{"compound": "α-alumina", "system": "interstitial Ru (Ruᵢ), charge +3, spin 1/2, about C1 symmetry, nucleus: Ru with 6 O at 1.93 to 2.07 Å and 1 Al at 2.26 Å, part of the defect and with the most spin", "method": "DFT-HSE06", "remark": "not checked against measurements", "¹⁰¹Ru nuclear quadrupole coupling constant e²qQ/h [MHz]": -188, "quadrupole asymmetry parameter": 0.86}